Calculated properties

crystal, space group, functional, result
C26H20N2O4S4, P-1, HSE, calculated minimum direct energy gap 1.72 eV; calculated SOC-corrected band gap 1.72 eV
ScZrPd4Ga2, P-6m2, r²SCAN, σ_abs/V for a small spherical nanoparticle in water at λ = 400–700 nm 15 μm²/μm³; σ_abs/V for a small spherical nanoparticle in water at λ = 700–1350 nm 7.8 μm²/μm³
YAuSi3, P2/m, r²SCAN, DOS at EF 0.25 per eV per atom
FeCoGaAl, I-4m2, r²SCAN, largest spin magnetic moment in an atom-centered sphere 2.10 μ_B
Ca4PtAg3, Pm, r²SCAN, cell volume per atom 25.5 Å³ per atom
PdAuGa2, P21/m, r²SCAN, cell volume per atom 16.0 Å³ per atom
Ag2HgSnSe2S2, Fmm2, r2SCAN+rVV10, mean atoms-in-molecules (AIM) basin volume for Ag 22.8 Å³; mean atoms-in-molecules (AIM) basin volume for Hg 26.1 Å³; mean atoms-in-molecules (AIM) basin volume for Sn 20.3 Å³; mean atoms-in-molecules (AIM) basin volume for Se 30.9 Å³; mean atoms-in-molecules (AIM) basin volume for S 26.8 Å³
LaAgIn2, I4/mmm, r²SCAN, La 5d partial density of states at the Fermi level per eV per La atom 0.57; La 4f partial density of states at the Fermi level per eV per La atom 0.10; Ag 4d partial density of states at the Fermi level per eV per Ag atom 0.043; In 5s partial density of states at the Fermi level per eV per In atom 0.076; In 5p partial density of states at the Fermi level per eV per In atom 0.38
CaCuSn2, P21/m, r²SCAN, reflectivity (450 nm) 50 %; reflectivity (550 nm) 52 %; reflectivity (633 nm) 52 %; reflectivity (650 nm) 52 %
ScRhPtCu, Pmmm, r²SCAN, number of electrons in occupied 3d states per Sc atom 1.9; band center ε_3d − EF of occupied Sc states -2.72 eV; number of electrons in occupied 4d states per Rh atom 8.5; band center ε_4d − EF of occupied Rh states -2.06 eV; number of electrons in occupied 5d states per Pt atom 9.0; band center ε_5d − EF of occupied Pt states -3.30 eV
VFe2Ru, F-43m, r²SCAN, imaginary part of the interband dielectric function at 0.5 eV 107; imaginary part of the interband dielectric function at 0.75 eV 59; imaginary part of the interband dielectric function at 1 eV 48; imaginary part of the interband dielectric function at 1.25 eV 38; imaginary part of the interband dielectric function at 1.5 eV 39; imaginary part of the interband dielectric function at 2 eV 27
La2Ag2In3, Cmcm, r²SCAN, imaginary part of the interband dielectric function at 0.5 eV 65; imaginary part of the interband dielectric function at 0.75 eV 34; imaginary part of the interband dielectric function at 1 eV 20; imaginary part of the interband dielectric function at 1.25 eV 20; imaginary part of the interband dielectric function at 1.5 eV 24; imaginary part of the interband dielectric function at 2 eV 19